When a Cl atom (in Cl4Ta; bonded to Ta; one of 2 alike) of the adsorbed product of the step O-H* + TaCl5 → O-TaCl4* + HCl on am-HfO₂ with a surface OH concentration of 6.7 per nm² (coverage = 0.84/nm2) is calculated with HSE06 ΔSCF on r2SCAN+rVV10 geometries (remark: not checked against measurements; one small patch, and a learned potential made the glass; the product may have lower forms), the core-level Cl 2p3/2 binding-energy shift relative to Cl bonded to Ta in gaseous TaCl₅, a mean over 5 such atoms is -2.48 eV.